At the DD-PBE0 on r2SCAN geometries level, amorphous Si₂N₂O with one added Sc atom (charge +3, Fermi level at mid-gap, mean over cells' lowest sites) (remark: not checked against measurements; a learned potential made the glass; the guest binds to a flaw of the glass in some cells) shows a solution energy relative to a free Sc atom of -3.51 eV.
According to PBEsol on rescaled r2SCAN geometries, Br at an interstitial site in TiAl (P4/mmm, #123) (under 1 bar of Br2, if no compound forms) (remark: not checked against measurements; run without spin, though r2SCAN would give the crystal moments) has a common logarithm of the equilibrium Br-to-host atom ratio in solid solution at 100 °C of -49.1, a common logarithm of the equilibrium Br-to-host atom ratio in solid solution at 400 °C of -29.5 and a common logarithm of the equilibrium Br-to-host atom ratio in solid solution at 800 °C of -20.3.
According to rev-vdW-DF2//r2SCAN+rVV10, the reaction ZnEt2 → ZnEt* + Et* (dissociative adsorption) on clean nickel (111) surface (0.83 nm² cell) (remark: not checked against measurements) has an E(product) − E(separated reactants) of -1.95 eV and a reaction energy at the most stable site found, from separated reactants to product of -2.02 eV.
According to r2SCAN+rVV10, a free-standing (001)-cut membrane of rutile-structured TiO₂ (P42/mnm) comprising 10 cationic layers (2×2 cell, with 8 HF taken up on each face per 84 Å² cell) (remark: not checked against measurements; sensitive to the arrangement of H) has a (d_1,2 − d_bulk)/d_bulk for cation planes numbered from the face with higher E_vac of 1.6 %, a (d_2,3 − d_bulk)/d_bulk for cation planes numbered from the face with higher E_vac of -1.7 %, a (d_3,4 − d_bulk)/d_bulk for cation planes numbered from the face with higher E_vac of 2.1 %, a (d_4,5 − d_bulk)/d_bulk for cation planes numbered from the face with higher E_vac of -1.8 %, a (d_5,6 − d_bulk)/d_bulk for cation planes numbered from the face with higher E_vac of 1.8 % and a (d_6,7 − d_bulk)/d_bulk for cation planes numbered from the face with higher E_vac of -1.8 %.